| Compound | Case | Functional | Remark | one-third of the trace of the ¹⁷O hyperfine tensor [MHz] | ¹⁷O hyperfine coupling Axx (smallest-magnitude principal value) [MHz] | Principal ¹⁷O hyperfine coupling constant of intermediate magnitude [MHz] | ¹⁷O hyperfine coupling Azz (largest-magnitude principal value) [MHz] |
|---|---|---|---|---|---|---|---|
| amorphous InGaZnO4 | O atom (neighbours Ga at 1.83 Å (which has 4 O), Zn at 1.91 Å (3 O), In at 2.03 Å (3 O); 2.98 Å from the defect) at an O vacancy holding one H (charge 0; as H on metal; the missing O was bonded to 3 In and 1 Zn; nearest metals In at 2.1 Å, Zn at 2.3 Å, In at 2.5 Å, In at 2.8 Å and Ga at 3.0 Å) | LAK on r2SCAN geometries | not checked against measurements; a learned potential made the glass; this form is never the stable one in HSE06 | -37.8 | -25.9 | -26.4 | -61.0 |